DFT results

Calculations on Cr1 O4 Ta1 in C2/m with r2SCAN+U yield an antiferromagnetic transition temperature of 29 K, a magnetic ordering temperature in the mean-field approximation of 69 K and a Curie–Weiss θ of 60 K.
Calculations on O2 Sr1 Zn1 in I-42d with r2SCAN yield a heat of formation of -2.23 eV per atom.
Calculations on Mn5SnCl12 in C2/m with r2SCAN+U+rVV10 yield a hole band mass in a direction inclined at 3° to [100] of 5.6 m0, a m_h* along b of 5.7 m0 and a hole eff. mass (3° from ab-plane normal) of 31 m0.
Calculations on Sr2OBrCl in C2/m with r2SCAN+rVV10 yield an effective mass of electrons along the crystallographic b axis of 0.39 m0, a CB effective mass m_e* at 15° from the a* direction of 1.1 m0 and an electron effective mass at 15° from the c axis of 1.1 m0.
Calculations on Co1 F6 Na2 Tl2 in C2/m with r2SCAN+U shifted to the HSE06 gap yield a direct-transition absorption onset at α = 1 × 10⁴ cm⁻¹ of 3.85 eV, a calculated absorption threshold measured from the band-gap energy of 0.86 eV, a direct-transition absorption onset at α = 10 × 10⁴ cm⁻¹ of 4.44 eV, a linear absorption coefficient (direct transitions, 589 nm) of 0.00 per μm and an ideal solar conversion efficiency of a 0.5 micron thick PV cell without phonon-assisted absorption of 0.8 %.
Calculations on La2Zn5Ge3 in Ibam with r2SCAN yield an ε″ (interband, 3 eV) of 19 and an ε″ (interband, 5 eV) of 7.5.
With r2SCAN, we obtain for Ag1 Al1 Mg5 in C2/c a L* of 94, a CIELAB a* of 0.00, a CIE b* of 0.00 and a colour coordinate C* (CIELAB) of 0.00.
With r2SCAN+U, we obtain for K1 Ni4 O12 P3 in Pnnm a c-axis electron effective mass of 9.3 m0 and an electron effective mass along a of 13 m0.
With r2SCAN+U, we obtain for AgV2(PO4)(P2O7) in C2/c an elastic tensor component C11 of 144 GPa, an elastic tensor component C12 of 72.1 GPa, an elastic tensor component C13 of 73.0 GPa, an elastic tensor component C22 of 191 GPa, an elastic tensor component C23 of 90.9 GPa and an elastic tensor component C33 of 180 GPa.
Calculations on Ba5Pd3 in C2/m with r2SCAN yield a density of states at the Fermi level of 0.62 per eV per atom.
With r2SCAN, we obtain for Co1 Pd1 in Pmma an unscreened free-electron (Drude) plasma energy of 6.39 eV, an unscreened plasma energy (minimum over polarisation directions) of 6.25 eV, a plasmonic quality factor −ε_1/ε_2 at 633 nm of 0.44, a solar absorptivity of the opaque material of 31 %, a visible transmittance T_vis at a film thickness of 10 nm of 20 % and a hyperbolic window width of 0.00 eV.
Calculations on Na5 O5 U1 in C2/m with r2SCAN+U yield a max. atomic-sphere spin moment m_s of 0.90 μB.